Computed values

With r²SCAN+rVV10, we obtain for one Kr atom in InGaZnO4 with an amorphous structure (at one cell's lowest site, centred 2.12 Å from the nearest atom of the undisturbed glass, closest contact Kr to Zn 2.74 Å, at rest) (remark: a learned potential made the glass; bonds of the glass change) an atoms-in-molecules (AIM) charge on krypton of 0.01 e, a displacement of the most displaced atom of the amorphous host of 1.03 Å, a ΔE_strain of the amorphous host of 0.45 eV and a host distortion energy retained after the gas is removed of 0.11 eV.
Calculations on one Kr atom in HfAl2O5 with an amorphous structure (at one cell's bottleneck, in a ring of 4 Al, 2 Hf and 6 O atoms, centred 1.54 Å from the nearest atom of the undisturbed glass, closest contact Kr to O 2.54 Å, at the transition state) with r²SCAN+rVV10 (remark: a learned potential made the glass; bonds of the glass change; a lower path may be missing) yield an atoms-in-molecules (AIM) charge on krypton of 0.00 e, a displacement of the most displaced atom of the amorphous host of 1.28 Å, a ΔE_strain of the amorphous host of 3.80 eV and a host distortion energy retained after the gas is removed of 0.55 eV.